Calculated properties

amorphous Ga-Zn oxide (Ga:Zn = 1:1), O atom (neighbours Ga at 1.89 Å (which has 4 O), Ga at 1.94 Å (5 O), Zn at 1.99 Å (3 O), Zn at 2.18 Å (4 O); 2.5 Å from the defect) at an O vacancy (charge 0; the missing O was bonded to 1 Ga and 3 Zn; nearest metals Zn at 1.5 Å, Ga at 1.7 Å, Zn at 1.8 Å, Zn at 2.5 Å and Ga at 3.3 Å), 1 eV broadening, energy scale calibrated to ZnO's measured peak by LAK with a full core hole on r2SCAN geometries (remark: such values missed their lab check; a learned potential made the glass) -> O K-edge onset energy (σ = 0.25 Mb) 532.73 eV, centre of gravity of the oxygen K-edge X-ray absorption spectrum over 528–548 eV 538.99 eV, O K-edge XAS peak position (1st of 3 peaks) 534.4 eV, E_peak (O K-edge XAS, 2nd of 3 peaks) 538.5 eV, energy of the 3rd of 3 absorption maxima at the oxygen K edge 544.4 eV
amorphous oxide of In and Zn in the atomic ratio 5:1, O atom (neighbours In at 2.17 Å (which has 5 O), In at 2.19 Å (6 O), In at 2.26 Å (5 O), In at 2.28 Å (5 O)), defect-free, quenched sample 1, 1 eV broadening, energy scale calibrated to ZnO's measured peak by LAK with a full core hole on r2SCAN geometries (remark: such values missed their lab check; a learned potential made the glass) -> O K-edge onset energy (σ = 0.25 Mb) 531.26 eV, centre of gravity of the oxygen K-edge X-ray absorption spectrum over 528–548 eV 538.14 eV, O K-edge XAS peak position (1st of 4 peaks) 532.7 eV, E_peak (O K-edge XAS, 2nd of 4 peaks) 537.1 eV, energy of the 3rd of 4 absorption maxima at the oxygen K edge 539.8 eV, oxygen K-edge absorption peak energy (4th of 4 peaks) 543.4 eV
amorphous InGaZnO4 generated with a cooling rate of 3 K/ps, O atom (of a hydroxyl; neighbours Ga at 1.85 Å (which has 4 O), Ga at 2.14 Å (5 O); H at 0.992 Å; 0.99 Å from the defect) at interstitial H (charge +1; as a hydroxyl; nearest metals Ga at 2.3 Å, Ga at 2.6 Å, In at 2.8 Å, In at 3.1 Å and In at 3.1 Å), 1 eV broadening, energy scale calibrated to ZnO's measured peak by r2SCAN with a full core hole (remark: such values missed their lab check; a learned potential made the glass) -> O K-edge onset energy (σ = 0.25 Mb) 533.24 eV, centre of gravity of the oxygen K-edge X-ray absorption spectrum over 528–548 eV 539.56 eV, O K-edge XAS peak position (1st of 2 peaks) 537.7 eV, E_peak (O K-edge XAS, 2nd of 2 peaks) 539.7 eV
amorphous oxide of In and Ga in the atomic ratio 1:5, O atom (neighbours Ga at 1.88 Å (which has 5 O), Ga at 1.91 Å (5 O), In at 2.14 Å (4 O)), defect-free, quenched sample 7, 1 eV broadening, energy scale calibrated to ZnO's measured peak by r2SCAN with a full core hole (remark: such values missed their lab check; a learned potential made the glass) -> O K-edge onset energy (σ = 0.25 Mb) 532.29 eV, centre of gravity of the oxygen K-edge X-ray absorption spectrum over 528–548 eV 538.64 eV, O K-edge XAS peak position (1st of 2 peaks) 535.3 eV, E_peak (O K-edge XAS, 2nd of 2 peaks) 545.5 eV